HfTi₂SiO₈ (space group No. 35); r²SCAN; computed band gap 2.12 eV
Al₆BAs₇ (space group No. 160), on the lattice of Al6BP7; r²SCAN; computed band gap 0.91 eV
Ta4W (space group I4/m); HSE12s; computed band gap 0.00 eV
kutnahorite (CaMnC₂O₆); PBEsol+DMFT; largest lasting moment of a d shell in the paramagnet 4.864 μB; largest instantaneous moment of a d shell 4.878 μB
TaMnRu₂ (space group No. 123); r²SCAN; computed band gap 0.00 eV
ordered AlAs₀.₄P₀.₆ (space group No. 160), +0.75% biaxial strain in the (0001) plane; r²SCAN; volume 21.7 Å³ per atom
Mg₄PbSiO₈ (space group No. 156); r²SCAN; electron effective mass 0.49 electron masses
Si₂CGe (space group No. 186); PET-MAD-S 1.6 (machine-learned potential); volume 15.2 Å³ per atom
NbMoCuAl3 (space group R3m); r²SCAN; volume 14.5 Å³ per atom
BeZn3Te4 (space group I-42m); PBEsol; formation energy -0.38 eV per atom
AlScZr₂ (space group No. 99); r²SCAN; density of states within about 0.2 eV of the Fermi level 0.875 states/eV per atom; mean Fermi velocity 2.902 10⁵ m/s; Drude plasma energy (mean over directions) 3.661 eV; Drude plasma energy (in the basal plane) 4.101 eV; Drude plasma energy (along c) 2.565 eV; resistivity times mean free path, ρλ (mean over directions) 13.51 10⁻¹⁶ Ω m²
ordered In₀.₇₅Ga₀.₂₅P₀.₇₅As₀.₂₅ (space group No. 8); MACE-MPA-0 (machine-learned potential); formation energy -0.26 eV per atom
Ag3AuC4N4S4 (space group Pm); HSE06; electron effective mass 0.66 electron masses
SrInSn (space group P63mc); PET-OMat-S (machine-learned potential); elastic constant C11 42.70 GPa; elastic constant C12 46.50 GPa; elastic constant C13 20.83 GPa; elastic constant C33 45.15 GPa; elastic constant C44 23.39 GPa
ordered Ta₀.₅Nb₀.₅Bi (space group No. 25), -2% biaxial strain in the (010) plane; HSE06; volume 22.1 Å³ per atom
ordered MnCo₂Al₁.₅In₁.₅ (space group No. 139); MACE-MPA-0 (machine-learned potential); elastic constant C44 87.70 GPa; Poisson's ratio (Hill average) 0.318; longitudinal speed of sound in a polycrystal 5.190 km/s; transverse speed of sound in a polycrystal 2.679 km/s; elastic Debye temperature 368.8 K
SrMg2In (space group F-43m); HISS; volume 27.3 Å³ per atom
CdMg3TeSSe2 (space group Amm2); r²SCAN (remark: without LO-TO splitting); highest zone-center phonon 318 cm⁻¹
ZnGe₃O₄ (space group No. 25); HSE06; computed smallest direct gap 2.694 eV; hole mass (harmonic mean over directions) 0.615 m_e
NbPtPd₄ (space group No. 10); r2SCAN+rVV10; density of states within about 0.4 eV of the Fermi level 0.643 states/eV per atom
CdPbSe₂ (space group No. 26); r²SCAN; hole mass (harmonic mean over directions) 0.608 m_e
CdZn4Se3Te2 (space group R3m); r²SCAN (remark: without LO-TO splitting); highest zone-center phonon 232 cm⁻¹
NbW₂Pd₃ (space group No. 123); PBEsol; Poisson's ratio (Hill average) 0.308; longitudinal speed of sound in a polycrystal 5.342 km/s; transverse speed of sound in a polycrystal 2.813 km/s; elastic Debye temperature 378.5 K
Hf₂ZrS₂Te₃Se (space group No. 8); r2SCAN+D3(BJ); volume 27.3 Å³ per atom
delafossite LaCuO₂, +1% uniaxial strain along [11-20]; LDA; energy relative to the unstrained cell 0.674 meV/atom; uniaxial stress, positive in tension 1.255 GPa
Al₂SSe₂ (space group No. 12); PBEsol (remark: doubtful); static dielectric constant 27.1
gallium niobate (GaNbO₄) (space group No. 12), +1.5% biaxial strain in the (010) plane; PET-MAD-S 1.6 (machine-learned potential); energy relative to the unstrained cell 4.742 meV/atom; mean in-plane stress, positive in tension 3.952 GPa
Ca₂IrAgC (space group No. 123); PET-OMat-S (machine-learned potential); bulk modulus 74 GPa
SrYZn (space group No. 139); BEEF-vdW; formation energy -0.13 eV per atom
HfCoCuAl (space group Pmm2), on the lattice of TiCoCuAl; HSE06; computed band gap 0.00 eV
SrOF (space group No. 12); PBEsol; elastic Debye temperature 374.2 K
Fr₂MoCuI₆ (space group No. 225), at 0.5 GPa; BEEF-vdW (remark: not the ground state); computed band gap 0.20 eV